Simulation summary

Calculations on the gas-phase dissociative electron attachment e⁻ + BCl(NMe2) → BCl⁻ + NMe2 with CCSD(T)//ωB97X-D3(BJ) (remark: not checked against measurements) yield a thermochemical threshold Eth(0 K) of 3.70 eV.

Calculations on Fe on Al's site in wurtzite AlN [P63mc] (neutral, 5 unpaired electrons, 1e20 defects/cm³) with PBEsol (partly with r²SCAN force constants) + T-matrix and Boltzmann transport (remark: the same calculation in r2SCAN missed its lab check; leaves out scattering by the defect's spin or reorientation) yield a 300 K lattice thermal conductivity k⊥c of 180 W m-1 K-1 and a c-axis lattice thermal conductivity κL at 300 K of 174 W m-1 K-1.

Calculations on a-InGaZnO₄ (cooled at 3 K/ps) with interstitial H (+1 charge, hydroxyl H on an O linked to In at 2.14, 2.25 Å, next O at 1.86 Å from H) with r2SCAN (remark: a learned potential made the glass; this method's wavenumbers just missed their lab check) yield a harmonic O–H bond-stretching wavenumber of 3464 cm-1, a length of the O–H bond of 0.979 Å and a QB(H) of 0.60 e.

With PBEsol + Boltzmann transport with a constant mean free path, we obtain for CsK₂ [P6₃/mmc] (at the r2SCAN equilibrium geometry) (remark: not checked against measurements) an orbital magnetoresistance with the field perpendicular to the current (three-axis average, field × mean free path = 100 T nm) of 5.9 %, an orbital magnetoresistance with the field perpendicular to the current (three-axis average, field × mean free path = 1000 T nm) of 110 %, a longitudinal Lorentz-force magnetoresistance Δρ/ρ0 (three-axis mean, B × mean free path = 100 T nm) of 2.9 % and a longitudinal Lorentz-force magnetoresistance Δρ/ρ0 (three-axis mean, B × mean free path = 1000 T nm) of 38 %.

Calculations on the gas-phase dissociative ionization e⁻ + TaCl5(NHMe2) → TaCl5 + HNMe2⁺ + 2 e⁻ with PBE0-D3(BJ)//ωB97X-D3(BJ) (remark: not checked against measurements) yield a thermochemical threshold Eth(0 K) of 9.34 eV.

Calculations on the reaction Ru(EtCp)2 → Ru(EtCp)* + EtCp* (Ru(EtCp)2 = bis(ethylcyclopentadienyl)ruthenium) at a full inhibitor layer of butanethiol (bound by BuSH → C4H9S* + ½ H2; 5.9 per nm²), less one molecule per cell, on clean molybdenum (110) surface (1.54 nm² surface unit cell) with rev-vdW-DF2//r²SCAN+rVV10 (remark: not checked against measurements; a product has no bond to the surface, and might desorb; the inhibitors move aside, over an unknown barrier) yield a reaction energy from the separated reactants to the adsorbed products of 0.81 eV.

Calculations on Hf₀.₅Zr₀.₅O₂:Gd (Pca2₁, 6.25% cation-site substitution, 1.56% of O sites vacant for charge balance) (coherently strained (111) film, -1% biaxial, disorder represented by one Hf₁₅Zr₁₅Gd₂O₆₃ quasirandom cell, single ferroelectric domain, 1-axis long, 3-axis parallel to the fluorite-referenced polarization) with PBEsol (remark: not checked against measurements) yield a 33 component of the piezoelectric stress tensor e of -1.50 C m⁻², a 31 component of the piezoelectric stress tensor e of -1.04 C m⁻², a 32 component of the piezoelectric stress tensor e of -1.52 C m⁻², a 15 component of the piezoelectric stress tensor e of -0.14 C m⁻² and a 24 component of the piezoelectric stress tensor e of 0.73 C m⁻².

With ωB97M-V//ωB97X-D3(BJ), we obtain for the gas-phase dissociative electron attachment e⁻ + SnMeI2 → SnMeI⁻ + I (remark: not checked against measurements) a thermochemical threshold Eth(0 K) of -0.04 eV.

Calculations on the reaction HfHN* → HfH* + N* on Hf/N-terminated HfN(100) with harmonic transition-state theory on optB88-vdW//rev-vdW-DF2 (remark: the same calculation in rev-vdW-DF2 missed its lab check on barriers; the program warned about an electronic state; the saddle has no imaginary mode on a rigid slab) yield a log10 of the rate constant of the forward reaction in s⁻¹ at 200 °C of -17.0, a log10 of the rate constant of the forward reaction in s⁻¹ at 300 °C of -11.9, a log10 of the rate constant of the forward reaction in s⁻¹ at 400 °C of -8.3 and a log10(k_rev/s⁻¹) at 300 °C, per site at unit coverages of 12.8.

With ωB97M-V/SMD//B3LYP-D4, we obtain for the second transition state in the aqueous cleavage of the Si-O bond of Si(OH)2-O in the ring Si(OH)2O(SiH2O)2 (a cluster model of strained SiO2) by F⁻ (3 further explicit waters, etchant at 1 mol/L, associative path; at this point: Si-O breaks) a WBI(Si–O_leaving) of 0.24, an intrinsic atomic orbital partial charge on the central silicon atom of 1.93 e and an IAO charge on the leaving O of -1.04 e.

Calculations on Ag at an W site in a-W₃₆Si₁₄N₅₀ (average over sites) with RPBE on r²SCAN geometries (remark: not checked against measurements; a learned potential made the glass; the glass settled further at some sites) yield an energy of substitution with Ag and W chemical potentials taken from the bulk elements of 1.30 eV.

With ωB97M-V//ωB97X-D3(BJ), we obtain for the gas-phase dissociation MnF4⁺ → MnF3 + F⁺ (remark: not checked against measurements) a dissociation energy at 0 K of 7.49 eV.

Calculations on the reaction of Ti(OH)₂(OOH)(NHTi(OH)₃) with H₂O₂ in water to yield Ti(OH)₂(OOH)₂ and Ti(OH)₃(NH₂) (1 mol dm⁻³ in pure water, undissociated forms, no explicit solvent) with DLPNO-CCSD(T)/CBS//B3LYP-D4 plus ωB97M-V/SMD solvation (remark: checked against only a few measurements) yield a free energy of reaction ΔGr (T = 25 °C) of -68.7 kJ/mol.

Calculations on the reaction MoCl5 → MoCl4* + Cl* at a full inhibitor layer of iodoethane (bound by EtI + H* → C2H5* + HI; 4.5 per nm²), less one molecule per cell, on amorphous Al₂O₃ with 7.2 OH/nm² (1.11 nm² surface unit cell) with HSE06-D3(BJ)//r²SCAN+rVV10 (remark: not checked against measurements; a product has no bond to the surface, and might desorb; a surface atom is drawn up, over an unknown barrier; one patch of a glass that a learned potential made; other bonds change too; the slab has a lower form) yield a reaction energy from the separated reactants to the adsorbed products of -2.23 eV.

With r2SCAN, we obtain for substitutional P on the O site in wurtzite ZnO [P6₃mc] (ground-state configuration in each charge state) (remark: not checked against measurements) an E(0/-) - E_VBM of 1.01 eV, a pressure derivative of the (0/-1) level position above the valence-band maximum of -3 meV/GPa and a d[EC − ε(0/-1)]/dP of 13 meV/GPa. When ZnO (P63mc) is measured, the defect level above the valence band is 130 meV, or 0.13 eV (for P, acceptor, P on O site).

With r2SCAN, we obtain for an O atom (bonded to 2 In and 1 Ga; 3.56 Å from the defect) at an O vacancy (charge +2; the missing O was bonded to 2 In and 1 Ga; nearest metals Ga at 2.2 Å, In at 2.5 Å, In at 2.6 Å, Ga at 3.1 Å and In at 3.4 Å) in amorphous InGaZnO_x (In/Ga/Zn molar ratio 1/4/1) (remark: such values missed their lab check; a learned potential made the glass) a ¹⁷O C_Q of 4.92 MHz and a quadrupole asymmetry parameter η of 0.84.

Calculations on the aqueous cleavage of the Si-O bond of Si(CH3)3-OSi(OH)3 (a cluster model of a silylated oxide or low-k film) by water (helped by F⁻) (microsolvated by 3 additional H2O, c(etchant) = 1 mol/L, direct path without an adduct) with ωB97M-V/SMD//B3LYP-D4 (remark: this method missed its lab check) yield a ΔGRC relative to isolated reactants (T = 25 °C) of 11.2 kJ/mol, a Gibbs energy of the transition state relative to the separated reactants (Si-O forms, Si-O breaks and H transfer, 25 °C) of 112.2 kJ/mol and a Gibbs free energy change from the separated reactants to the product complex at 25 °C of 24.1 kJ/mol.

With harmonic transition-state theory on rev-vdW-DF2, we obtain for the reaction Sc(Cp)* + H* → Sc* + CpH* on Al/Sc-terminated Al3Sc(111) (remark: this method missed its lab check on barriers; the saddle is only one stage's, and another may be higher; DFT didn't follow the whole path) a base-10 logarithm of the per-site forward rate constant in s⁻¹ at 200 °C and unit coverages of -17.9, a base-10 logarithm of the per-site forward rate constant in s⁻¹ at 300 °C and unit coverages of -12.7, a base-10 logarithm of the per-site forward rate constant in s⁻¹ at 400 °C and unit coverages of -9.0 and a log10(k_rev/s⁻¹) at 300 °C, per site at unit coverages of 7.1.

Calculations on the reaction 2/3 Ru3(CO)12(g) + 3/2 Si2H6(g) → Ru2Si3(s) + 8 CO(g) + 9/2 H2(g) with optB88-vdW//rev-vdW-DF2 (remark: this method missed its lab check, putting depositions too far uphill) yield a ΔEel for the reaction of 3.04 eV, a free energy of reaction, ΔGr, at 200 °C and a partial pressure of 1 bar for each gas of -4.02 eV, a free energy of reaction, ΔGr, at 300 °C and a partial pressure of 1 bar for each gas of -5.35 eV and a free energy of reaction, ΔGr, at 400 °C and a partial pressure of 1 bar for each gas of -6.67 eV.

Calculations on a pair made of substitutional S on the O site and substitutional Sn on the Si site in alpha-quartz SiO₂ (q = 0) with r2SCAN yield a net atomic charge from Bader analysis for one Si atom 3.9 Å from the center of the defect of 3.22 e and a net atomic charge from Bader analysis for one Si atom 4.0 Å from the center of the defect of 3.23 e.

Calculations on splitting of SiF₃–CH₃ (a cluster mimicking low-k organosilica) at the Si–C bond by F⁻ in water (no further explicit waters, etchant at 1 mol/L, associative path) with LC-ωPBE-D3(BJ)/SMD//B3LYP-D4 (remark: this method missed its lab check; no saddle was found, so a constrained structure stands in for it; with so few waters the separated reactants lie too high, so the etchant seems too reactive) yield a Gibbs energy of the second transition state relative to the separated reactants (Si-C breaks, 25 °C) of 186.7 kJ/mol.

Calculations on the (010) surface of HfSi2 [Cmcm] (C49 structure, axes c < a < b, 21.9 Å slab, with a stepped cut in a cell of 3.64 × 7.31 Å, on one of the slab's two faces, for the Hf atom 2.04 Å below the outermost atom) with r2SCAN yield a q_Bader of 1.45 e and a nearest Hf–Si separation of 2.685 Å.

With r²SCAN+rVV10, we obtain for the reaction GeH2* → GeH* + H* (decomposition of an adsorbed fragment; the group's H moves to a surface Ge atom that is bonded to its site) bridging neighbouring atoms of two dimers in one row (Si and Si) on otherwise clean Si₀.₅Ge₀.₅(001)-(2×1) coherently strained to Si (−2.0% strain) (surface cell area 2.36 nm²) (remark: not checked against measurements; one random arrangement of the alloy) a reaction energy for forming the product at the most favorable site found of -0.44 eV.

Calculations on gaseous SnMe2(OSiH3) (name: dimethyl(siloxo)tin) with ωB97M-V//ωB97X-D3(BJ) (remark: not checked against measurements) yield an adiabatic ionisation energy of 6.71 eV.